antiperovskite La3InO, pressurized to 1 GPa
functional: r²SCAN
lowest optical phonon at the zone centre (negative if imaginary): 89.02 cm⁻¹